Q: What does LAK give for orthorhombic GeNi6Si3Ti (space group Amm2) (remark: doubtful: it includes the strain energy of another functional's geometry)?
A: The alloy formation enthalpy from the P-6m2 parent compounds Ni6TiGe4 and Ni6TiSi4 is -5.028 meV/atom.